Simulation summary

When a short-circuited metal-insulator-metal stack (metal: Pd(110), insulator: wurtzite AlN(0001)) (8 cation planes thick, fcc Pd strained to fit the film, abrupt single-domain model, at the interface that the polarization points away from) is calculated with r2SCAN+rVV10 (remark: not checked against measurements), the areal density of contacts from the film's N to the electrode's Pd is 12.0 per nm², the shortest length of contacts from the film's N to the electrode's Pd is 2.03 Å, the mean length of contacts from the film's N to the electrode's Pd is 2.14 Å, the areal density of contacts from the film's Al to the electrode's Pd is 19.2 per nm², the shortest length of contacts from the film's Al to the electrode's Pd is 2.58 Å and the mean length of contacts from the film's Al to the electrode's Pd is 2.95 Å.